[PET-MAD-S 1.6 (machine-learned potential)] MgZnTe2 [P3m1], (11-20) surface, 8.9 Å film: surface energy = 0.31 J m-2
[BLYP] TaNbC2 (11-20) [No. 187], 5.5 Å film (remark: doubtful: it includes the strain energy of another functional's geometry): surface energy = 1.79 J m-2
[AM05] Nb4CoSi (101) [No. 124], 3.9 Å film (remark: doubtful: it includes the strain energy of another functional's geometry): surface energy = 2.73 J m-2
[MACE-MPA-0 (machine-learned potential)] CoPd (11-20) [No. 166], 6.6 Å film: surface energy = 1.66 J m-2
[PET-OMat-S (machine-learned potential)] VNbC2 (11-20) [No. 187], 8.8 Å film: surface energy = 2.35 J m-2
[r²SCAN] delta′-NbN (10-10) [No. 194], 10.2 Å film (remark: doubtful: it includes the strain energy of another functional's geometry): surface energy = 2.44 J m-2
[MACE-MPA-0 (machine-learned potential)] zircon-type ScAsO4 [I41/amd], (110) surface, 7.2 Å film: surface energy = 0.75 J m-2
[MEAM (force field)] Li4Mg [C2/m], (100) surface, 13.7 Å film: surface energy = 0.42 J m-2
[PBE] thortveitite-type Cd2As2O7 (110), 10.9 Å film (remark: doubtful: it includes the strain energy of another functional's geometry): surface energy = 0.44 J m-2
[PET-OMat-S (machine-learned potential)] AlTaO4 (110) [No. 12], 7.2 Å film: surface energy = 0.74 J m-2
[LDA] anhydrite (CaSO4) [Cmcm], (100) surface, 10.5 Å film (remark: doubtful: it includes the strain energy of another functional's geometry): surface energy = 0.40 J m-2
[PW91] CdZnTe2 (110) [No. 122], 6.7 Å film (remark: doubtful: it includes the strain energy of another functional's geometry): surface energy = 0.24 J m-2
[PET-OMAD-S (machine-learned potential)] GeSi2N4 [P21/m], (010) surface, 5.9 Å film: surface energy = 2.47 J m-2
[r²SCAN] α-TiO (100), 7.9 Å film (remark: doubtful: it includes the strain energy of another functional's geometry): surface energy = 2.46 J m-2
[MACE-MPA-0 (machine-learned potential)] NbWMo (100) [No. 42], 4.8 Å film: surface energy = 3.10 J m-2
[PET-OMAD-S (machine-learned potential)] Ge [P63/mmc], (0001) surface, 5.0 Å film: surface energy = 0.32 J m-2; vs observed: Ge (Fd-3m): surface energy 1.06 J/m² ({111} implied)
[PET-OMAD-S (machine-learned potential)] Co2ZrSi2 [I4/mmm], (100) surface, 5.6 Å film: surface energy = 2.70 J m-2
[rVV10] B2NP (11-20) [No. 160], 4.3 Å film (remark: doubtful: it includes the strain energy of another functional's geometry): surface energy = 1.07 J m-2
[SevenNet-l3i5 (machine-learned potential)] InAlPSb (11-20) [No. 160], 4.2 Å film: surface energy = 0.34 J m-2
[MACE-MPA-0+D3(BJ) (machine-learned potential)] GaAl2P3 [Imm2], (010) surface, 5.8 Å film: surface energy = 1.11 J m-2
[r²SCAN] ThReB4 (010) [No. 65], 4.8 Å film: surface energy = 2.50 J m-2
[PBE] MgCuAs (001) [No. 129], 19.0 Å film: surface energy = 0.55 J m-2
[r²SCAN] rock-salt SnSe (110), 19.2 Å film (remark: doubtful: it includes the strain energy of another functional's geometry): surface energy = 0.32 J m-2
[r2SCAN+rVV10] monoclinic ZrO2 [P21/c], (010) surface, 10.4 Å film (remark: doubtful: it includes the strain energy of another functional's geometry): surface energy = 2.82 J m-2; vs observed: ZrO2 (monoclinic, P21/c): mean surface energy 3.4 J/m² (surface enthalpy, anhydrous surface, averaged over facets, calorimetry on nanoparticles)